{"compound": "CaPdAuAg", "space_group": "I-4m2", "system": "Co substituting for Au, 1 in 8", "method": "PET-OMat-S (machine-learned potential)", "energy of substitution [eV]": 2.15}
{"compound": "triclinic Pt₄SSe₆Te", "space_group": "P1", "system": "point defect Sb_{S}, 1 in 4", "method": "optB88-vdW", "remark": "doubtful: it includes the strain energy of another functional's geometry", "energy of substitution [eV]": 0.53}
{"compound": "hexagonal Ga₂Co₃Ca", "space_group": "P6/mmm", "system": "point defect Ti_{Ca}, 1 in 6", "method": "DFT-r2SCAN", "remark": "doubtful", "energy of substitution [eV]": 0.37}
{"compound": "Th3P4-type Th₃Sb₄", "system": "point defect Te_{Sb}, 1 in 16", "method": "DFT-HSE06", "remark": "doubtful: it includes the strain energy of another functional's geometry", "energy of substitution [eV]": -0.31}
{"compound": "PtTe", "space_group": "R-3m", "system": "Na substituting for Pt, 1 in 14", "method": "PET-MAD-S 1.6 (machine-learned potential)", "remark": "doubtful: it includes the strain energy of another functional's geometry", "energy of substitution [eV]": 1.31}
{"compound": "orthorhombic V₂Mg₃O₈", "space_group": "Cmce", "system": "point defect Pt_{Mg} (site 1 of 2), 1 in 6", "method": "DFT-HSE06", "remark": "doubtful: it includes the strain energy of another functional's geometry", "energy of substitution [eV]": 7.17}
{"compound": "NbS", "space_group": "P-3m1", "system": "Ti substituting for Nb, 1 in 18", "method": "DFT-HSE06", "energy of substitution [eV]": -1.05}
{"compound": "tetragonal WO₃", "space_group": "P4/ncc", "system": "point defect Fe_{W}, 1 in 8", "method": "DFT-HSE06", "remark": "doubtful: the cell isn't fully relaxed", "energy of substitution [eV]": 8.92}
{"compound": "La2CoZnBi", "space_group": "P4/mmm", "system": "Mg substituting for Zn, 1 in 6", "method": "DFT-PBEsol", "energy of substitution [eV]": 0.19}
{"compound": "Sn₃NbS₈", "system": "point defect Ta_{Nb} in a sheet, 1 in 4", "method": "PET-OMAD-S (machine-learned potential)", "energy of substitution [eV]": -0.29}
{"compound": "monoclinic WTaSi₄", "space_group": "C2/m", "system": "point defect Bi_{Si} (next to 5 Si, 4 Ta and 1 W), 1 in 24", "method": "rev-vdW-DF2", "remark": "doubtful: it includes the strain energy of another functional's geometry", "energy of substitution [eV]": 3.69}
{"compound": "trigonal In₄Cu₃Ni₅", "space_group": "P3m1", "system": "point defect Pb_{In} (next to 3 Cu, 3 In and 8 Ni), 1 in 12", "method": "r2SCAN+SOC", "remark": "doubtful: it includes the strain energy of another functional's geometry", "energy of substitution [eV]": 1.11}